Simulation summary

We ran DD-r2SCAN on an As atom occupying an O lattice site in monoclinic ZrO2 in #14 (O site type: 4 × Zr at mean 2.21 Å, spin polarization 1 μB at q = +4 and 0 μB at q = +3) (remark: it has rearranged away from the named sites; one charge is never the lowest (negative U)) and found that its ΔQ (+4/+3) is 1.99 amu^½ Å and its largest shift in atomic position between the relaxed +4 and +3 charge states is 0.10 Å. When a Cl atom (bonded to Zr; one of 4 alike) of intact adsorbed ZrCl4 on NH2/H-terminated AlN(10-10) (one NH2 on each top-layer Al, one H on each top-layer N) (surface coverage 1.08 nm⁻²) is calculated with HSE06 ΔSCF on r2SCAN+rVV10 geometries (remark: its lab check passed, but had no case like this), the Cl 2p3/2 core ionization energy (relative to the vacuum level of the surface with no adsorbate, calibrated using one experimental peak) is 202.49 eV.